r2SCAN meta-GGA predicts that a Zn atom (bonded to 5 O; to 4 O without the defect; 3.71 Å from the defect) at interstitial H (charge -1; as a hydroxyl; nearest metals Ga at 2.5 Å, In at 2.7 Å, Zn at 3.0 Å, In at 3.4 Å and In at 3.5 Å) in melt-quenched amorphous InGaZnO4 (quench rate 270 K/ps) (remark: not checked against measurements; a learned potential made the glass; it may ionize in a larger cell; metals trap two of the electrons, and in HSE06 such forms are almost never as stable as charge +1; without the cell's charged background, about 0.2 eV higher per unit of positive charge; with the core hole its sign may differ) has an initial-state Zn 1s binding energy relative to the average for zinc in the defect-free film of -0.37 eV and an initial-state contribution to the Zn 1s binding energy shift, referenced to the same atom with no defect present of -0.17 eV.